Simulation summary

crystal; symmetry; method; DOS within ~0.2 eV of EF [states/eV per atom]; direction-averaged Drude plasma frequency [eV]; ab-plane unscreened plasma frequency [eV]; bare c-axis plasma frequency ωp,c [eV]; (ρλ)_avg over directions [10⁻¹⁶ Ω m²]; (ρλ)_ab [10⁻¹⁶ Ω m²]
GaCoSr; P4/nmm, tetragonal; r2SCAN meta-GGA; 0.367; 1.617; 1.269; 2.149; 57.69; 85.91